First-principles data

Crystal	System	Method	Remark	Result
one Ta atom on free-standing monolayer h-BN with a four-atom hole (one B and its three neighbours)	at the transition state for passing through	r2SCAN+rVV10	-	normal distance to the central plane of the 2D layer 0.00 Å; electrons lost by Ta according to Bader charge analysis 1.08 e; Hirshfeld spin moment of Ta 1.10 μB; M_tot 1 μB; nearest-neighbor Ta–B distance 2.37 Å; nearest-neighbor Ta–N distance 2.60 Å
single xenon atom on a pristine suspended graphene membrane	at the transition state for passing through	r2SCAN+rVV10	bonds of the sheet break open	d_⊥ from the sheet midplane 0.46 Å; atoms-in-molecules (Bader) charge of the xenon atom 0.78 e; minimum interatomic distance d_min between guest xenon and the sheet's carbon 2.04 Å; aperture expansion (mean in-plane nearest-neighbor displacement away from the guest) 0.15 Å; maximum displacement magnitude u_max among sheet atoms 2.87 Å; sheet deformation energy 16.07 eV
one Au atom on defect-free freestanding single-layer 1T-HfSe2	at the transition state for passing through	r2SCAN+rVV10	-	normal distance to the central plane of the 2D layer 0.11 Å; electrons lost by Au according to Bader charge analysis -0.33 e; nearest-neighbor Au–Se distance 2.44 Å; nearest-neighbor Au–Hf distance 2.63 Å; deformation energy of the sheet 2.89 eV
one Ti atom on free-standing monolayer 1T-TiS2 with two S vacancies, one in each face and as close as they can be	at its deepest site	r2SCAN+rVV10	-	normal distance to the central plane of the 2D layer 0.54 Å; electrons lost by Ti according to Bader charge analysis 1.67 e; Hirshfeld spin moment of Ti 0.04 μB; M_tot 0 μB; nearest-neighbor Ti–S distance 2.31 Å; nearest-neighbor Ti-Ti distance 2.69 Å
single Mn atom on freestanding pristine monolayer 1H-NbS2	at the transition state for passing through	rev-vdW-DF2	-	normal distance to the central plane of the 2D layer 0.30 Å; electrons lost by Mn according to Bader charge analysis 0.53 e; Hirshfeld spin moment of Mn 0.83 μB; M_tot 0.41 μB; nearest-neighbor Mn–S distance 2.23 Å; nearest-neighbor Mn–Nb distance 2.30 Å
one Fe atom on defect-free freestanding single-layer 1T-HfSe2	at the transition state for passing through	r2SCAN+rVV10	-	normal distance to the central plane of the 2D layer 0.34 Å; electrons lost by Fe according to Bader charge analysis 0.13 e; Hirshfeld spin moment of Fe 2.26 μB; M_tot 2 μB; nearest-neighbor Fe–Se distance 2.25 Å; nearest-neighbor Fe–Hf distance 2.52 Å
one Na atom on free-standing monolayer 1H-WS2 with one W vacancy	at the transition state for passing through	r2SCAN+rVV10	-	normal distance to the central plane of the 2D layer 1.67 Å; electrons lost by Na according to Bader charge analysis 0.83 e; Hirshfeld spin moment of Na 0.01 μB; M_tot 1 μB; nearest-neighbor Na–S distance 2.38 Å; deformation energy of the sheet 1.29 eV
K single atom + V_Se(top) + V_Se(bottom), nearest pair, in free-standing 1T-PtSe2 monolayer	where it lands	r2SCAN+rVV10	this method missed its lab check	normal distance to the central plane of the 2D layer 2.77 Å
In adatom on free-standing graphene with a divacancy having 4 edge C atoms substituted by O	where it lands	r2SCAN+rVV10	this method missed its lab check	normal distance to the central plane of the 2D layer 1.75 Å
single Sb atom on free-standing monolayer 1H-MoSe2 with a single Mo vacancy	at the transition state for passing through	r2SCAN+rVV10	the top is a crossing of two electronic states	normal distance to the central plane of the 2D layer 1.79 Å; electrons lost by Sb according to Bader charge analysis 0.73 e; Hirshfeld spin moment of Sb 0.61 μB; M_tot 1 μB; nearest-neighbor Sb–Se distance 2.53 Å; deformation energy of the sheet 1.52 eV
one Ar atom on free-standing graphene with a six-atom hole (one ring) whose 6 rim atoms are replaced by N	in its physisorption well	r2SCAN+rVV10	-	d_⊥ from the sheet midplane 2.14 Å; off-center distance from the middle of the defect, parallel to the surface 0.04 Å; atoms-in-molecules (Bader) charge of the argon atom -0.01 e; minimum interatomic distance d_min between guest argon and the sheet's nitrogen 3.53 Å; maximum displacement magnitude u_max among sheet atoms 0.01 Å; net spin magnetisation 0.00 μB
one Ni atom on free-standing monolayer h-BN with a single B vacancy	where it lands	r2SCAN+rVV10	this method missed its lab check	normal distance to the central plane of the 2D layer 0.96 Å
single In atom on freestanding 1H-MoS2 monolayer with an S divacancy formed by removing the top and bottom S atoms of one column	where it lands	r2SCAN+rVV10	this method missed its lab check	normal distance to the central plane of the 2D layer 2.96 Å
single Ru atom on freestanding pristine monolayer 1H-NbS2	where it lands	rev-vdW-DF2	the same calculation in r2SCAN+rVV10 missed its lab check	normal distance to the central plane of the 2D layer 1.80 Å
Y adatom on free-standing graphene with a divacancy having 4 edge C atoms substituted by N	where it lands	r2SCAN+rVV10	this method missed its lab check	normal distance to the central plane of the 2D layer 1.11 Å
one Na atom on free-standing monolayer 1H-MoS2 with two S vacancies, one in each face and as close as they can be, at 2% biaxial tension	where it lands	r2SCAN+rVV10	this method missed its lab check	normal distance to the central plane of the 2D layer 2.83 Å
one Pt atom on free-standing monolayer h-BN with a single B vacancy whose 3 rim atoms are replaced by O	where it lands	r2SCAN+rVV10	this method missed its lab check	normal distance to the central plane of the 2D layer 1.99 Å
W on free-standing pristine 1L 1H-WSe2 under +6% biaxial strain (tensile)	at its deepest site	r2SCAN+rVV10	-	normal distance to the central plane of the 2D layer 0.00 Å; electrons lost by W according to Bader charge analysis 0.97 e; Hirshfeld spin moment of W 0.02 μB; M_tot 0 μB; nearest-neighbor W–Se distance 2.55 Å; nearest-neighbor W-W distance 2.63 Å
Pd adatom on free-standing 1H-MoS2 monolayer with a MoS_6 vacancy, one Mo removed with all six nearest S	where it lands	r2SCAN+rVV10	this method missed its lab check	normal distance to the central plane of the 2D layer 0.00 Å
single W atom on suspended 1H-MoS2 monolayer with three S-column vacancies surrounding a single ring	where it lands	r2SCAN+rVV10	this method missed its lab check	normal distance to the central plane of the 2D layer 1.37 Å
one Hf atom on free-standing pristine hexagonal bilayer SiO2	at the transition state for passing through	r2SCAN+rVV10	-	normal distance to the central plane of the 2D layer 0.05 Å; electrons lost by Hf according to Bader charge analysis 1.32 e; Hirshfeld spin moment of Hf 0.02 μB; M_tot 0 μB; nearest-neighbor Hf–O distance 1.94 Å; nearest-neighbor Hf–Si distance 2.53 Å
one Sc atom on free-standing graphene with a six-atom hole (one ring) whose 6 rim atoms each carry one H	at the transition state for passing through	r2SCAN+rVV10	-	normal distance to the central plane of the 2D layer 0.52 Å; electrons lost by Sc according to Bader charge analysis 1.38 e; Hirshfeld spin moment of Sc 0.74 μB; M_tot 1 μB; nearest-neighbor Sc–H distance 2.05 Å; nearest-neighbor Sc–C distance 2.17 Å
single Ga atom on freestanding 1H-WS2 monolayer with an S divacancy formed by removing the top and bottom S atoms of one column	at the transition state for passing through	r2SCAN+rVV10	-	normal distance to the central plane of the 2D layer 0.97 Å; electrons lost by Ga according to Bader charge analysis 0.08 e; Hirshfeld spin moment of Ga 0.05 μB; M_tot 1 μB; nearest-neighbor Ga–W distance 2.42 Å; deformation energy of the sheet 5.21 eV
single Na adatom on suspended graphene with one C vacancy, biaxially stretched by 2%	where it lands	r2SCAN+rVV10	this method missed its lab check	normal distance to the central plane of the 2D layer 1.92 Å
single Co atom on suspended graphene with a one-ring pore (six C atoms removed) and O substituted at its 6 rim sites	at the transition state for passing through	r2SCAN+rVV10	-	normal distance to the central plane of the 2D layer 0.47 Å; electrons lost by Co according to Bader charge analysis 0.91 e; Hirshfeld spin moment of Co 0.98 μB; M_tot 1 μB; nearest-neighbor Co–O distance 1.66 Å; nearest-neighbor Co–C distance 1.80 Å
single Sc atom on freestanding pristine monolayer 1H-WS2	where it lands	r2SCAN+rVV10	this method missed its lab check	normal distance to the central plane of the 2D layer 3.32 Å
one Ag atom on free-standing monolayer h-BN with a single B vacancy, at 6% biaxial tension	where it lands	r2SCAN+rVV10	this method missed its lab check	normal distance to the central plane of the 2D layer 0.96 Å
one Ni atom on free-standing pristine monolayer 1H-MoS2, at 4% biaxial tension	where it lands	r2SCAN+rVV10	this method missed its lab check	normal distance to the central plane of the 2D layer 2.44 Å
single Bi atom on freestanding pristine monolayer 1H-MoTe2	at the transition state for passing through	r2SCAN+rVV10	-	normal distance to the central plane of the 2D layer 4.37 Å; electrons lost by Bi according to Bader charge analysis 0.37 e; Hirshfeld spin moment of Bi 0.56 μB; M_tot 1 μB; nearest-neighbor Bi–Te distance 2.65 Å; deformation energy of the sheet 4.73 eV
one Ir atom on unsupported perfect graphene	at the transition state for passing through	r2SCAN+rVV10	-	normal distance to the central plane of the 2D layer 0.50 Å; electrons lost by Ir according to Bader charge analysis 0.71 e; Hirshfeld spin moment of Ir 0.06 μB; M_tot 1 μB; nearest-neighbor Ir–C distance 1.92 Å; deformation energy of the sheet 13.92 eV
one Cs atom on free-standing pristine monolayer 1T-HfS2	where it lands	r2SCAN+rVV10	this method missed its lab check	normal distance to the central plane of the 2D layer 4.11 Å
single Pb atom on freestanding pristine monolayer 1H-WS2	at the transition state for passing through	r2SCAN+rVV10	-	normal distance to the central plane of the 2D layer 1.37 Å; electrons lost by Pb according to Bader charge analysis 0.78 e; Hirshfeld spin moment of Pb 0.00 μB; M_tot 0 μB; nearest-neighbor Pb–S distance 2.30 Å; nearest-neighbor Pb–W distance 2.58 Å